ZrSi in Cmcm, jump of one host Si atom into a neighboring Si vacancy, 3.77 Å jump with fractional vector -1, 0, 0 by PBEsol + a wind-force scattering model (remark: the same calculation in r2SCAN missed its lab check; its sign is often wrong in transition metals) -> K (= Z*w·ρ, j ∥ jump direction, negative along the electron flow) 64 μΩ cm
tantalum in Im-3m, No. 229, exchange of a solute Ir atom with a neighboring Ta vacancy, 2.86 Å jump with fractional vector 0.5, 0.5, 0.5 by r2SCAN + a wind-force scattering model (remark: this method missed its lab check; its sign is often wrong in transition metals) -> K (= Z*w·ρ, j ∥ jump direction, negative along the electron flow) 67 μΩ cm
ruthenium monosilicide in Pm-3m, No. 221, exchange of a host Ru atom with a neighboring Ru vacancy, 2.91 Å jump with fractional vector 1, 0, 0 by PBEsol + a wind-force scattering model (remark: the same calculation in r2SCAN missed its lab check; its sign is often wrong in transition metals) -> K (= Z*w·ρ, j ∥ jump direction, negative along the electron flow) -405 μΩ cm
copper in Fm-3m, No. 225, exchange of a solute Al atom with a neighboring Cu vacancy, 2.53 Å jump with fractional vector 0, 0.5, 0.5 by RPBE + a wind-force scattering model (remark: the same calculation in r2SCAN missed its lab check) -> K (= Z*w·ρ, j ∥ jump direction, negative along the electron flow) -125 μΩ cm
Al₆Re in Cmcm, No. 63, exchange of a host Al atom with a neighboring Al vacancy, 2.51 Å jump with fractional vector 0, -0.26, -0.2, from the 8f Al site to an equivalent one by r2SCAN + a wind-force scattering model (remark: this method missed its lab check; the calculated sign isn't robust; its sign is often wrong in transition metals) -> K (= Z*w·ρ, j ∥ jump direction, negative along the electron flow) -11 μΩ cm, electron-wind coefficient K = Z*_wind ρ for current along b (negative for a push along the electron flow) -38 μΩ cm, wind-force parameter K = Z*w ρ for c-axis current (negative when the electron wind pushes the atom along the electron flow) 13 μΩ cm
tungsten in Im-3m, No. 229, exchange of a solute Si atom with a neighboring W vacancy, 2.74 Å jump with fractional vector 0.5, 0.5, 0.5 by RPBE + a wind-force scattering model (remark: the same calculation in r2SCAN missed its lab check; its sign is often wrong in transition metals) -> K (= Z*w·ρ, j ∥ jump direction, negative along the electron flow) 52 μΩ cm
aluminum in Fm-3m, No. 225, exchange of a solute Zr atom with a neighboring Al vacancy, 2.83 Å jump with fractional vector 0, 0.5, 0.5 by PBEsol + a wind-force scattering model (remark: the same calculation in r2SCAN missed its lab check) -> K (= Z*w·ρ, j ∥ jump direction, negative along the electron flow) -732 μΩ cm
Rh in Fm-3m, jump of one solute Ni atom into a neighboring Rh vacancy, 2.69 Å jump with fractional vector 0, 0.5, 0.5 by r2SCAN + a wind-force scattering model (remark: this method missed its lab check; not relaxed in its magnetic state; the calculated sign isn't robust; its sign is often wrong in transition metals) -> K (= Z*w·ρ, j ∥ jump direction, negative along the electron flow) -13 μΩ cm
LuSi in Cmcm, jump of one host Si atom into a neighboring Si vacancy, 3.75 Å jump with fractional vector 0, 0, -1 by r2SCAN + a wind-force scattering model (remark: this method missed its lab check; its sign is often wrong in transition metals) -> K (= Z*w·ρ, j ∥ jump direction, negative along the electron flow) -141 μΩ cm
Al8Mo3 in C2/m, jump of one host Mo atom into a neighboring Mo vacancy, 3.68 Å jump with fractional vector 0.09, 0, -0.34, from the 2a Mo site to the 4i Mo site, cell with β = 101° by LAK + a wind-force scattering model (remark: the same calculation in r2SCAN missed its lab check; the scattering model may not suit this case; may be far off, as the crystal has few carriers; another atom leaves its site on the way; the calculated sign isn't robust; its sign is often wrong in transition metals) -> K (= Z*w·ρ, j ∥ jump direction, negative along the electron flow) 473 μΩ cm
vanadium trialuminide in I4/mmm, No. 139, exchange of a host Al atom with a neighboring Al vacancy, 2.78 Å jump with fractional vector -0.5, 0, -0.25, from the 2b Al site to the 4d Al site, D022 structure by LAK + a wind-force scattering model (remark: the same calculation in r2SCAN missed its lab check; the scattering model may not suit this case; may be far off, as the crystal has few carriers; the calculated sign isn't robust; its sign is often wrong in transition metals) -> K (= Z*w·ρ, j ∥ jump direction, negative along the electron flow) -43 μΩ cm
Al₂Ti in Cmmm, No. 65, exchange of a host Al atom with a neighboring Al vacancy, 2.86 Å jump with fractional vector 0.5, -0.17, 0, from the 2d Al site to the 4j Al site, with the a axis shorter than b by r2SCAN + a wind-force scattering model (remark: this method missed its lab check; the scattering model may not suit this case; its sign is often wrong in transition metals) -> K (= Z*w·ρ, j ∥ jump direction, negative along the electron flow) -54 μΩ cm, electron-wind parameter K (Z*w ρ) for I ∥ a, counted negative when the wind drives the atom along the electron flow 18 μΩ cm, electron-wind coefficient K = Z*_wind ρ for current along b (negative for a push along the electron flow) -117 μΩ cm
Ni2Si in Pnma, jump of one host Ni atom into a neighboring Ni vacancy, 2.54 Å jump with fractional vector -0.5, 0, -0.09, from the 4c Ni site whose nearest neighbor is Si at 2.32 Å to an equivalent one by PBEsol + a wind-force scattering model (remark: the same calculation in r2SCAN missed its lab check; its sign is often wrong in transition metals) -> K (= Z*w·ρ, j ∥ jump direction, negative along the electron flow) -168 μΩ cm
silver in Fm-3m, No. 225, exchange of a solute Ga atom with a neighboring Ag vacancy, 2.9 Å jump with fractional vector 0, 0.5, 0.5 by r2SCAN + a wind-force scattering model (remark: this method missed its lab check) -> K (= Z*w·ρ, j ∥ jump direction, negative along the electron flow) -349 μΩ cm
HfSi in Pnma, jump of one host Si atom into a neighboring Si vacancy, 3.63 Å jump with fractional vector 0.5, 0, -0.22 by PBEsol + a wind-force scattering model (remark: the same calculation in r2SCAN missed its lab check; its sign is often wrong in transition metals) -> K (= Z*w·ρ, j ∥ jump direction, negative along the electron flow) 91 μΩ cm
AuAl in P2₁/m, No. 11, exchange of a host Au atom with a neighboring Au vacancy, 3.43 Å jump with fractional vector 0, -1, 0, from the 2e Au site whose nearest neighbor is Al at 2.61 Å to an equivalent one, cell with β = 92° by PBEsol + a wind-force scattering model (remark: the same calculation in r2SCAN missed its lab check; may depend on the cell's size) -> K (= Z*w·ρ, j ∥ jump direction, negative along the electron flow) -143 μΩ cm